1. Mn3Sn in Fm-3m: r²SCAN (remark: not the ground state) lowest ω_opt(Γ) (< 0 if imaginary) 138.7 cm⁻¹
2. C40 TaGe2: r²SCAN lowest ω_opt(Γ) (< 0 if imaginary) 78.38 cm⁻¹
3. MgCoGe in P4/nmm: HSE06 lowest ω_opt(Γ) (< 0 if imaginary) 149.5 cm⁻¹
4. ordered BeS0.5Se0.5 in P-4m2, at 2 GPa: r²SCAN lowest ω_opt(Γ) (< 0 if imaginary) 191.9 cm⁻¹, directionally averaged lattice thermal conductivity κL at room temperature 86.61 W m-1 K-1, κ_lat ⊥ c at room temperature 94.35 W m-1 K-1, c-axis lattice thermal conductivity at room temperature 71.14 W m-1 K-1, κl,avg (300 K, no isotope scattering) 117.2 W m-1 K-1
5. ordered In0.4Ga0.6P0.6As0.4 in R3m, +1.5% biaxial strain in the (11-20) plane, other dimensions held: GGA-PBEsol lowest ω_opt(Γ) (< 0 if imaginary) 38.28 cm⁻¹
6. NbNi2 in Cmcm, +1.6% biaxial strain in the (001) plane: SevenNet-0 (machine-learned potential) lowest ω_opt(Γ) (< 0 if imaginary) 106.7 cm⁻¹
7. BaZnTe2O7 in Ama2: MACE-MPA-0 (machine-learned potential) lowest ω_opt(Γ) (< 0 if imaginary) 52.36 cm⁻¹
8. Sb3AsS2Se4 in Cm: rVV10 lowest ω_opt(Γ) (< 0 if imaginary) 37.16 cm⁻¹
9. SrNiSO6 in P312: GGA-PBEsol lowest ω_opt(Γ) (< 0 if imaginary) 129.9 cm⁻¹
10. Ga2CS in P-4m2: r²SCAN lowest ω_opt(Γ) (< 0 if imaginary) 154.2 cm⁻¹, directionally averaged lattice thermal conductivity κL at room temperature 46.33 W m-1 K-1, κ_lat ⊥ c at room temperature 52.80 W m-1 K-1, c-axis lattice thermal conductivity at room temperature 33.38 W m-1 K-1, κl,avg (300 K, no isotope scattering) 48.73 W m-1 K-1
11. CaLaNO in R3m: PET-OMat-S (machine-learned potential) lowest ω_opt(Γ) (< 0 if imaginary) 110.4 cm⁻¹, directionally averaged lattice thermal conductivity κL at room temperature 4.122 W m-1 K-1, κ_lat ⊥ c at room temperature 4.392 W m-1 K-1, c-axis lattice thermal conductivity at room temperature 3.582 W m-1 K-1, κl,avg (300 K, no isotope scattering) 4.128 W m-1 K-1
12. MnGa2Al6 in P-62m: r²SCAN lowest ω_opt(Γ) (< 0 if imaginary) 84.96 cm⁻¹